Computed values

Calculations on the abstraction reaction RhCl(CO)$_{2}$ + SiCl$_{3}$ → Rh(CO)$_{2}$ + SiCl$_{4}$ in the gas phase with ωB97X-D3(BJ) yield a q$_{Hirshfeld}$(Rh) in product 1 of 0.03 e, a length of the newly formed Si–Cl bond in the second product of 2.02 angstrom, a Si-Cl Mayer BO (bond formed, product 2) of 1.25 and a Si Hirshfeld charge (product 2) of 0.34 e.

With ωB97X-D3(BJ), we obtain for the gas-phase abstraction Rh(EtCp)(chd) + H → Rh(cyclo[C(CHCH3)CHCHCHCH])(chd) + H2 (chd: 1,3-cyclohexadiene) a q$_{Hirshfeld}$(Rh) in product 1 of 0.33 e, a new H-H bond length (product 2) of 0.76 angstrom and a Mayer BO (new H-H bond, product 2) of 1.00.